Compound & Space group & System & Functional & Remark & Result \\
\hline
Mg2RhAl3 & R-3m & at 20 GPa & DFT (PBEsol) & - & cell volume per atom 14 Å³ per atom \\
HgAu2SiSe4 & Pmn21, #31 & - & WC & - & theoretical direct band gap 0.646 eV \\
Mn4Ni5 & I4/mmm & -3% biaxial strain in the (001) plane & DFT (PBEsol) & not the ground state & magnetization M 1.6 μ_B/atom \\
CdLi2STe & P3m1, #156 & biaxial ε∥ = +3%, (0001) plane & DFT (PBEsol) & - & theoretical direct band gap 1.586 eV \\